gaseous SiOClBr, name: bromochlorooxosilicon | binary-encounter-Bethe (BEB) theory on G0W0 levels//ωB97X-D3(BJ) (remark: not checked against measurements) | electron-impact ionization rate coefficient (Maxwellian electrons, kT = 2 eV) 1.7e-16 m³/s | electron-impact ionization rate coefficient (Maxwellian electrons, kT = 3 eV) 1.7e-15 m³/s | electron-impact ionization rate coefficient (Maxwellian electrons, kT = 5 eV) 1.3e-14 m³/s | electron-impact ionization rate coefficient (Maxwellian electrons, kT = 10 eV) 7.5e-14 m³/s
gaseous Mo(acac)2, name: bis(acetylacetonato)molybdenum | G0W0@ωB97X-D3(BJ)//ωB97X-D3(BJ) (remark: not checked against measurements) | binding energy of occupied level 31 (counted from the highest, with levels of like energy grouped) 31.2 eV
α-cristobalite SiO2(101) with a surface chlorine density of 4.9 nm⁻², etch step (*O)2SiCl2 + HCl(g) → (*O)SiCl3 + *OH (HCl breaking the Si-O back bond; once the site has reacted with 1 HCl), 1.63 nm² cell | RPBE//r²SCAN+rVV10 (remark: r2SCAN+rVV10 missed its lab check on barriers) | activation barrier (from the adsorbed state) 1.69 eV | transition-state energy (relative to the separated reactants) 2.02 eV | reverse barrier 0.58 eV | overall barrier (largest rise from any state to a later one) 2.02 eV
hydroxylated (-111) surface of monoclinic HfO2, with 2.3 terminal and 2.3 bridging OH per square nanometre, ordered monolayer of the silanetriol C4H12O3Si (O-H* + R-Si(OH)3 → O-Si(OH)2R* + H2O, R = butyl), 4.58 molecules per nm², 2 per cell | optB88-vdW on rev-vdW-DF2 geometries (remark: not checked against measurements; the silanes aren't cross-linked) | reaction energy per molecule (from the uncoated surface and the gas, negative if favourable) -1.58 eV
Al2O3 film on the GaN(0001) substrate, N vacancy (charge +1; 1.5 Å into the GaN from the interface at the Ga face (0001) of GaN; nearest its centre are O at 0.1 Å, Ga at 2.0 Å and Ga at 2.0 Å) in a stack | PBEsol on HSE06 geometries (remark: atoms' shifts narrowly missed their lab check; one small model of the interface; the glass has partly ordered; includes a wider rearrangement of the stack; atoms move off their sites) | initial-state N 1s binding-energy shift caused by the defect (mean over 2 atoms 3.1 Å from the defect's centre, the higher in value of 2 sorts there) 0.30 eV | initial-state N 1s binding-energy shift caused by the defect (mean over 6 atoms 3.2 Å from the defect's centre) 0.25 eV | initial-state O 1s binding-energy shift caused by the defect (one atom 3.2 Å from the defect's centre) 0.39 eV | initial-state Al 2p binding-energy shift caused by the defect (one atom 3.4 Å from the defect's centre) -0.15 eV
zinc-blende SiGe (space group F-43m), Au_Si defect, an ordered alloy, charge +1, spin 1, about C1 symmetry, nucleus: Si with 4 Ge at 2.38 to 2.40 Å, 3.99 Å from the atom with the most spin | PBEsol on HSE06 geometries (remark: the ground state is unsure) | net spin on the atom (in its Voronoi cell) 0.037 electrons
slab of GaN(0001) passivated with OH on ¾ of its uppermost Ga atoms and H2O on the remaining ¼, at an added HF coverage of 3.8 per nm², removal of one surface atom as NH3(g), 1.05 nm² cell | r²SCAN+rVV10 (remark: not checked against measurements; a rebuilt layer, which a real surface needn't reach; an upper bound; the polar slab has an unscreened field; the starting surface has a lower form) | removal energy (at the easiest site found, with any ligands taken from the surface) 1.67 eV
monoclinic (P21/c) ZrO2 with Sn on 6.25% of the cation sites, clamped to the polar phase's (111) plane at -2% biaxial strain, in its own lowest orientation, one quasi-random Zr30Sn2O64 cell | GGA-PBEsol (remark: not checked against measurements; the monoclinic phase is strongly distorted) | mean static permittivity (at fixed strain) 22.8 | static permittivity normal to the film (at fixed strain, with its long axis at about 55° to the film's normal, its twofold axis at about 55° to the film's normal and the normal within its acute angle) 21.7 | mean optical permittivity 5.27 | lowest principal static permittivity (at fixed strain) 17.0 | middle principal static permittivity (at fixed strain) 22.4 | highest principal static permittivity (at fixed strain) 28.9
intermediate minimum on the potential energy surface for the gas-phase ligand exchange MoO2Br2 + TiCl4 → MoO2BrCl + TiBrCl3, singlet, with both the old and the new bonds | PW6B95-D3(BJ)//ωB97X-D3(BJ) (remark: not checked against measurements) | enthalpy at 298 K relative to the separated reactants 21.7 kJ/mol
AlS/PtS2 bilayer with AlS in the GaSe structure on top, antiparallel, AbC AccA stacking, sites lettered from the bottom, anions in capitals, strained to a common lattice | HSE06 on r²SCAN+rVV10 geometries (remark: not checked against measurements) | valence band maximum relative to the vacuum above (at 0.27 of the way from Γ to K) -6.507 eV | share of the valence band maximum on layer 1 from the bottom 50 % | share of the valence band maximum on layer 2 from the bottom 50 % | conduction band minimum relative to the vacuum above (at 0.46 of the way from Γ to M) -4.215 eV | share of the conduction band minimum on layer 1 from the bottom 98 % | share of the conduction band minimum on layer 2 from the bottom 2 %
ferroelectric Pca2_1 ZrO2(111) film sandwiched between Ru(0001) electrodes under short-circuit conditions, 6 cation planes thick, hcp Ru strained to fit the film, abrupt single-domain model, polarization counted from cubic fluorite, with 1/2 O removed for each outermost cation at its top interface, polarized toward the top interface, at the interface that the polarization points away from | r²SCAN+rVV10 (remark: not checked against measurements) | distance from the film's outermost cations to the electrode's first plane 2.87 Å | buckling of the electrode's first plane 0.15 Å | Bader charge of the nearer half of the electrode 1.22 e/nm² | mean Bader charge of the film's outermost O -1.25 e | greatest height of the film's O beyond its outermost cations 0.96 Å
the reaction CH2CHCH* → CHCHCH* + H* on Ir(100) | optB88-vdW//rev-vdW-DF2 (remark: not checked against measurements) | reaction energy (each species adsorbed separately) -0.56 eV